| compound | system | functional | remark | quadrupole coupling C_Q of ⁶⁷Zn [MHz] | field-gradient asymmetry η |
|---|---|---|---|---|---|
| reduced-density amorphous InGaZnO4 (ρ = 5.24 g cm⁻³) | Zn atom (neighbours O at 1.86 and 1.97 Å; H at 1.57 Å; nearest metal Ga at 2.99 Å; 1.57 Å from the defect) at an O vacancy holding one H (charge -1; as H on metal; the missing O was bonded to 1 In and 2 Zn; nearest metals In at 1.7 Å, Zn at 1.8 Å, Zn at 1.9 Å, Zn at 2.5 Å and Zn at 3.2 Å) | LAK on r2SCAN geometries | such values missed their lab check; a learned potential made the glass; metals trap two of the electrons, and in HSE06 such forms are almost never as stable as charge +1 | 52.3 | 0.52 |